Computed values

Bi4CdSe7 (No. 12) was studied in hybrid DFT (HSE06), where its theoretical lowest direct bandgap equals 1.27 eV.

MgSnAsP (Cc) was studied in hybrid DFT (HSE06), where its theoretical lowest direct bandgap equals 1.65 eV, its ρ equals 3.94 g/cc and its E_compound − E_competing phases equals 2 meV per atom.

rhombohedral CdUO4 was studied in hybrid DFT (HSE06), where its theoretical lowest direct bandgap equals 3.93 eV, its ρ equals 9.20 g/cc and its E_compound − E_competing phases equals 60 meV per atom.

Within hybrid DFT (HSE06), GdBN2 (R-3c) is found to have a theoretical lowest direct bandgap of 3.41 eV and a theoretical band gap including spin-orbit coupling of 3.38 eV.

Measurements on Cu2ZnSiTe4 (I-42m) find a band gap of 1.47 eV (stannite, 300 K, direct). stannite Cu2ZnSiTe4 (I-42m) was studied in hybrid DFT (HSE06), where its theoretical lowest direct bandgap equals 1.11 eV.

Within hybrid DFT (HSE06), Ba6Y2Ga4O15 (No. 13) is found to have a theoretical lowest direct bandgap of 5.38 eV, a theoretical band gap including spin-orbit coupling of 5.36 eV, a ρ of 5.76 g/cc and an E_compound − E_competing phases of -8 meV per atom.

ordered Cd0.75Zn0.25Se (No. 121) was studied in hybrid DFT (HSE06), where its theoretical lowest direct bandgap equals 1.69 eV.

Within hybrid DFT (HSE06), NaNdBr4 (P-1) (remark: 4f levels left out) is found to have a theoretical lowest direct bandgap of 4.67 eV.